DFT results

transition-state theory on rev-vdW-DF2//r2SCAN+rVV10 gives the reaction N-H* + Si2Cl6 → N-Si(SiCl3)Cl2* + HCl (first ligand exchange; SiCl3 = trichlorosilyl) on Si(100)-2×1 slab with one NH2 on every dimer atom on one side of the row and one H on every dimer atom on the other (computational cell spanning 1.18 nm^2) (remark: r2SCAN+rVV10 missed its lab check on barriers; the products lie above the transition state) a log10 of the rate constant of crossing the barrier in s⁻¹ (from the adsorbed state, 400 °C) of 11.8.